NaCuSe2 (No. 58) | r2SCAN+rVV10 | net magnetic moment μ: 0.00 μB per atom
ZnIn2SnP4 (No. 121) | HSE06+D3 | net magnetic moment μ: 0.00 μB per atom
Hf2Te (No. 12) | r2SCAN meta-GGA | net magnetic moment μ: 0.00 μB per atom
CaSc2O4 (calcium scandium oxide) (No. 59) | r2SCAN meta-GGA | net magnetic moment μ: 0.00 μB per atom
K2PdTe2 (No. 71) | r2SCAN meta-GGA | net magnetic moment μ: 0.00 μB per atom
La2Be2O5 (BEL) (No. 15) | HSEsol | net magnetic moment μ: 0.00 μB per atom
ordered InAs0.25P0.75 (No. 38) | r2SCANh | net magnetic moment μ: 0.00 μB per atom
KSrVO4 (potassium strontium orthovanadate) (No. 62) | r2SCAN meta-GGA | net magnetic moment μ: 0.00 μB per atom
Ba2LuTaO6 (Fm-3m) | r2SCAN+U | net magnetic moment μ: 0.00 μB per atom
zirconium thallium carbide MAX phase | r2SCAN meta-GGA | net magnetic moment μ: 0.00 μB per atom
SrNi2(AsO4)2 (No. 110) | r2SCAN+U | net magnetic moment μ: 0.00 μB per atom
Hf2Zr3N4 (No. 164) | r2SCAN meta-GGA | net magnetic moment μ: 0.00 μB per atom